Calculated properties

When O interstitial in amorphous InGaZnO₄ (at a site where it rests at charge 0 as a peroxide ion, with O bonded to Ga at 1.88 Å, Zn at 2.07 Å, and O bonded to Zn at 2.00 Å, Zn at 2.22 Å, Fermi level at the conduction band minimum, against ½O2) is calculated with HSE06 (relaxed in HSE06) (remark: a learned potential made the glass; not checked against measurements, and a related check on crystals missed; one site in one model), the formation energy (charge 0) is 1.16 eV and the formation energy (charge -1) is 0.51 eV.
When a regular Si-N bond near the interface of Si3N4 on the polar faces of GaN (1.1 Å into the amorphous Si3N4 from interface 2, the N face, (000-1), of GaN against Si3N4, total charge 0, reaction: Si-N + HF → Si-F + H-N) is calculated with r2SCAN+rVV10 (remark: one path at one site in one model; the bonds that change differ from those named; may include a change elsewhere in the stack; not checked against measurements), the forward barrier is 2.93 eV, the reverse barrier is 3.20 eV and the reaction energy (final less initial state) is -0.27 eV.
We ran transition-state theory on optB88-vdW//r2SCAN+rVV10 on the reaction O-H* + Ru(tmm)(CO)3 → O-Ru(CO)3(tmm·H)* (Ru(tmm)(CO)3 = tricarbonyl(trimethylenemethane)ruthenium) at a full inhibitor layer of trimethoxy(propyl)silane (bound by Si(nPr)(OMe)3 + H* → SiC5H13O2* + CH4O; 1.8 per nm²) on TiN(111) capped by 1 ML O in the next-layer N positions, with one in three O bearing H (1.62 nm² cell, gas at 10 Pa) (remark: not checked against measurements; from a constrained structure, not a true saddle; the product can fall back, so it assumes a further step that takes 1 s; with estimated vibrations) and found that its log10 of the net rate per site in s⁻¹, ignoring competing reactions (150 °C) is -20.9, its log10 of the net rate per site in s⁻¹, ignoring competing reactions (250 °C) is -19.6 and its log10 of the net rate per site in s⁻¹, ignoring competing reactions (350 °C) is -18.6.
When ZrCl₄ on clean Rh(111) (coverage 1.01 per nm², intact) is calculated with r2SCAN+rVV10, the shortest bond from adsorbate Zr to surface Rh is 2.35 Å, the shortest bond from adsorbate Cl to surface Rh is 2.41 Å and the largest change in Zr-Cl bond length on adsorption is 0.249 Å.
When a surface Zn atom (bonded to 3 O, and to N of the adsorbate; 1.2 Å below the adsorbate-free surface's top heavy atom) beside the adsorbed product of the step O-H* + Sn(NMe2)4 → O-Sn(NMe2)3* + HNMe2 on (0001)-oriented wurtzite-phase ZnO, surface-hydroxylated to 5.6 bridging OH groups/nm² (coverage 0.92 per nm²) is calculated with HSE06 ΔSCF on r2SCAN+rVV10 geometries (remark: its lab check passed, but had no case like this; the slab has an unscreened polarization field; the slab's own field lowers the top's lines by roughly 0.2 eV against the substrate's; the product may have lower forms), the core-level Zn 2p3/2 binding-energy shift (relative to the substrate's own line) is 0.23 eV.
When MoCl5 adsorbed on a full inhibitor layer of (dimethylamino)trimethylsilane (bound by SiMe3(NMe2) → SiC3H9* + C2H6N*; 1.3 per nm²), less one molecule per cell, on bare C54-TiSi₂(001) slab (1.57 nm² cell) is calculated with transition-state theory on rev-vdW-DF2//r2SCAN+rVV10 (remark: not checked against measurements; the inhibitors move aside, over an unknown barrier; the slab has a lower form; with estimated vibrations), the Arrhenius activation energy of molecular desorption (400 °C) is 7.11 eV, the log10 of the rate constant of molecular desorption in s⁻¹ (250 °C) is -49.1, the log10 of the rate constant of molecular desorption in s⁻¹ (400 °C) is -33.8 and the log10 of the rate constant of molecular desorption in s⁻¹ (550 °C) is -24.2.
When In-P scission by HOAc (aqueous, InP modeled as the cluster In(OH)₂(H₂O)-PH₂) (3 further explicit waters, etchant at 1 mol/L, a path on which the metal first binds the new group) is calculated with ωB97M-V/SMD//B3LYP-D4 (remark: this method missed its lab check; includes the metal's uptake of water; the metal may hold too few waters), the electronic energy of the third intermediate relative to the separated reactants (with the bond whole and a new group other than water on the metal) is -66.7 kJ/mol, the electronic energy of the fourth transition state relative to the separated reactants (In-P breaks) is -60.0 kJ/mol and the electronic energy of the product complex relative to the separated reactants is -59.7 kJ/mol.
We ran r2SCAN + transition-state theory with a kT/h prefactor on V_O near the interfaces of a HfO₂/SiO₂ bilayer on Si(001) (1.1 Å into the amorphous HfO2 from interface 2, the first interface of SiO2 with HfO2, total charge +1, reaction: H in the O vacancy → the vacancy + H on a nearby anion) (remark: one path at one site in one model; not checked against measurements) and found that its log10 of the zero-point-corrected forward rate per second (at 125 °C) is -27.3 and its log10 of the zero-point-corrected forward rate per second (at 400 °C) is -10.7.
When the reaction O-H* + HfCl4 → O-HfCl3* + HCl (first ligand exchange) on hydroxylated monoclinic ZrO2(-111), with 2.3 terminal OH, 2.3 bridging OH and 2.3 H2O per nm² (1.33 nm² cell) is calculated with r2SCAN+rVV10, the zero-point correction to the transition-state energy (relative to the separated reactants) is -0.09 eV and the zero-point correction to the reaction energy (from the separated reactants to the separated products) is -0.13 eV.
We ran RPBE//rev-vdW-DF2 on an adlayer of CH on Al-terminated θ-CuAl2(001) (1.46 nm² cell) (remark: not checked against measurements) and found that its mean formation energy per adsorbate (0.7 per nm², against CH4(g) and H2(g)) is 0.98 eV.
We ran r2SCAN+rVV10 on an O atom (bonded to 2 Si of the surface) of reacted RuO4 (split into O3Ru (on Ge and Si) and O (on Si)) on Si₀.₅Ge₀.₅(100)(2×1) surface with one hydrogen atom bonded to each end of every dimer (coverage 0.82 per nm²) (remark: one random arrangement of the alloy; other products may be lower) and found that its shortest bond length O-Si (to the surface) is 1.65 Å, its longest bond length O-Si (to the surface) is 1.66 Å and its height above the adsorbate-free surface's top heavy atom is -0.4 Å.
When Br-substituted Al₃Ti(110) (Al-terminated, one Al → Br, site depth 5.4 Å) is calculated with rev-vdW-DF2 (remark: this method missed its lab check on pure metals), the substitution energy (Br taken from gaseous HBr minus ½ H2, Al returned to solid Al) is 1.80 eV.
We ran r2SCAN-D4//ωB97X-D3(BJ) on the gas-phase dissociative ionization e⁻ + Nb(NtBu)(NEt2)2 → Nb(NEt2)2 + NtBu⁺ (rearranged) + 2 e⁻ (remark: not checked against measurements) and found that its thermochemical threshold energy at 0 K is 11.09 eV.
We ran LDA on polar orthorhombic (Pca21) HfO2 with Al on 3.12% of the cation sites and V on 3.12% of the cation sites (stress-free, one quasi-random Hf30AlVO64 cell, single domain, axis 1 the long one and 3 along the polarization as counted from fluorite) (remark: not checked against measurements) and found that its elastic constant C11 is 362 GPa, its elastic constant C22 is 390 GPa, its elastic constant C33 is 391 GPa, its elastic constant C23 is 127 GPa, its elastic constant C13 is 109 GPa and its elastic constant C12 is 136 GPa.
We ran r2SCAN+rVV10//rev-vdW-DF2 on RuCp2 adsorbed on Ru(0001) (remark: the same calculation in rev-vdW-DF2 missed its lab check) and found that its adsorption energy (negative if bound) is -1.46 eV and its formation energy (against Ru(s), CH4(g) and H2(g)) is 11.90 eV.
When the gas-phase bond fission of RhOI₂ yielding RhOI + I is calculated with CCSD(T)//ωB97X-D3(BJ) (remark: not checked against measurements; some of this molecule's thresholds have a large triples correction), the bond dissociation energy at 0 K is 2.03 eV.
We ran r2SCAN+rVV10 on Zr(NMe2)4 adsorbed on 4H-SiC(0001), with one OH on each top Si atom (coverage 1.02 per nm², intact) (remark: an idealized termination; at best metastable, as a reacted form is lower in r2SCAN+rVV10) and found that its net Bader charge on the adsorbate is 0.20 e and its vacuum level shift on adsorption is -0.46 eV.
When the reaction Mo(CO)6 → Mo(CO)5* + CO at a full inhibitor layer of butanoic acid (bound by nPrCOOH + OH* → C4H7O2* + H2O; 4.5 per nm²), less one molecule per cell, on amorphous Al₂O₃ surface with an OH density of 7.2 nm⁻² (1.11 nm² cell) is calculated with rev-vdW-DF2//r2SCAN+rVV10 (remark: not checked against measurements; one patch of a glass that a learned potential made; the reference layer relaxed to a lower form; the slab has a lower form), the reaction energy (from the separated reactants to the adsorbed products) is 1.24 eV and the reaction energy (from the separated reactants to the separated products) is 1.26 eV.
We ran optB88-vdW//rev-vdW-DF2 on CC(O)CC(C)O(ads) → CC(C)O(ads) + CCO(ads) on Mo(321) (remark: not checked against measurements) and found that its reaction energy (each species adsorbed separately) is -0.11 eV.
We ran DD-RSH-CAM on the B interstitial (Bᵢ) in tetragonal hafnium(IV) oxide [P4₂/nmc, No. 137] (remark: this charge state isn't settled) and found that its distance from the B atom to its nearest neighbour, O (charge +3) is 1.47 Å and its distance from the B atom to its nearest neighbour, O (charge -3) is 1.44 Å.
We ran DD-r2SCAN on Ge on Ga's site next to a vacancy of N in wurtzite GaN [P63mc] (in its lowest form at each charge) (remark: not checked against measurements) and found that its lowest principal value of the elastic dipole (positive if it expands the crystal) (charge 0) is -9.5 eV, its middle principal value of the elastic dipole (positive if it expands the crystal) (charge 0) is -9.5 eV and its highest principal value of the elastic dipole (positive if it expands the crystal) (charge 0) is 14.6 eV.
We ran harmonic transition-state theory on r2SCAN+rVV10//rev-vdW-DF2 on the dissociation of adsorbed Ru(PF₃)₃ into adsorbed Ru(PF₃)₂ and adsorbed PF₃ on the Ru/Si-terminated (110) surface of CsCl-type RuSi (remark: the same calculation in rev-vdW-DF2 missed its lab check on barriers) and found that its log10 of the forward rate constant in s⁻¹ (200 °C) is 0.6, its log10 of the forward rate constant in s⁻¹ (300 °C) is 2.7, its log10 of the forward rate constant in s⁻¹ (400 °C) is 4.1 and its log10 of the backward rate constant in s⁻¹ (300 °C, per site at unit coverages) is 3.8.
We ran r2SCAN+rVV10 + harmonic transition-state theory on rescaled rev-vdW-DF2 geometries and vibrations on H migration toward the interior of NiAl at its Al/Ni-terminated (110) facet (the most weakly bound atom of an adsorbed layer of 10.0 H atoms/nm² (7 per cell), with the others left on the surface, from its most stable site on the surface to that up to 2.15 Å deep, no tunneling) (remark: not checked against measurements) and found that its log10 of the rate constant in s⁻¹ (200 °C) is 0.8, its log10 of the rate constant in s⁻¹ (300 °C) is 2.9 and its log10 of the rate constant in s⁻¹ (400 °C) is 4.4.
We ran r2SCAN-D4/SMD//B3LYP-D4 on the splitting of Si(OSiH₃)₃-OH (model cluster for SiO₂) at its Si–O bond by aqueous HF with two etchant molecules taking part (3 further explicit waters, etchant at 1 mol/L, its parts already together, associative path) (remark: this method missed its lab check; the change with temperature is unreliable) and found that its log10 of the Eyring rate per bond in s⁻¹ (80 °C, 1 mol/L of preassociated etchant) is 2.1.
When an O atom (bonded to 3 In; 3.31 Å from the defect) at an O vacancy (charge +2; the missing O was bonded to 4 In; nearest metals In at 2.2 Å, In at 2.5 Å, In at 2.6 Å, In at 2.6 Å and In at 3.7 Å) in amorphous indium gallium zinc oxide with an atomic ratio of In:Ga:Zn = 10:1:1 is calculated with HSE06 on r2SCAN geometries (remark: such values missed their lab check; a learned potential made the glass), the quadrupole coupling C_Q of ¹⁷O is 5.77 MHz.
We ran r2SCAN on the hcp Ru(0001) / 4 atomic planes of hcp Ti(0001) / hcp Ru(0001) junction (listed from the bottom up, matched at 16:13:16 surface cells, strained by up to 1.5%, each crystal's close-packed rows turned from the last one's by 14° then 14°) (remark: this method missed its lab check; an idealized interface) and found that its work of adhesion (between the Ti and the upper Ru) is 5.01 J/m².
We ran r2SCAN-D4//ωB97X-D3(BJ) on the gas-phase dissociative electron attachment e⁻ + MeOH → OCH3⁻ + H (parent molecule: methanol) (remark: not checked against measurements) and found that its thermochemical threshold energy at 0 K is 2.76 eV.
When Ge-site Nb (NbGe) in argutite (germanium(IV) oxide) (charge +1) is calculated with r2SCAN, the Bader charge of O (mean over 6 atoms 2.0 Å from the defect's centre) is -1.25 e, the Bader charge of Ge (mean over 2 atoms 2.9 Å from the defect's centre) is 2.59 e, the Bader charge of O (mean over 4 atoms 3.3 Å from the defect's centre) is -1.29 e and the Bader charge of O (mean over 3 atoms 3.4 Å from the defect's centre) is -1.29 e.
We ran HSE06 on an adatom of F on free-standing monolayer 2H-MoS2 (remark: such values missed their lab check) and found that its transition level above valence band (+1/0) is 0.93 eV, its transition level below conduction band (+1/0) is 1.29 eV, its transition level relative to the vacuum level (+1/0) is -5.44 eV, its transition level above valence band (0/-1) is 1.48 eV, its transition level below conduction band (0/-1) is 0.74 eV and its transition level relative to the vacuum level (0/-1) is -4.89 eV.
We ran optB88-vdW//r2SCAN+rVV10 on aniline adsorbed on (101) face of α-cristobalite (SiO₂) bearing 4.9 OCH₃ groups per square nanometer (1.63 nm² cell) (remark: not checked against measurements) and found that its molecular adsorption energy (negative if bound) is -0.74 eV.
We ran rev-vdW-DF2 on a parallel bilayer of MoSi2N4 sliding from AbBcBbA BcCaCcB to AbBcBbA CaAbAaC stacking (sites lettered from the bottom, anions in capitals) (remark: not checked against measurements) and found that its lattice constant (fixed at the lone layer's) is 2.903 Å, its change in the electrostatic potential step (vacuum above minus below) is -271.8 mV, its switchable 2D polarization (half the magnitude of the change in the vertical dipole per area) is 1.203 pC/m, its 2D elastic constant C11 of one layer is 538.8 N/m and its 2D elastic constant C12 of one layer is 154.8 N/m.
We ran r2SCAN+rVV10 on P21/c-phase Hf₀.₅Zr₀.₅O₂ with 6.25% of the cation sites taken by Gd and 3.12% of the anion sites taken by F (stress-free, one quasi-random Hf15Zr15Gd2O62F2 cell) and found that its mean Bader charge of Gd is 2.21 e, its mean Bader charge of Hf is 2.72 e, its mean Bader charge of Zr is 2.68 e, its mean Bader charge of O is -1.35 e and its mean Bader charge of F is -0.81 e.